Simulation summary

rhombohedral CsBeBr3 (R3m)
functional: DFT-HSE06
calculated least direct gap: 5.90 eV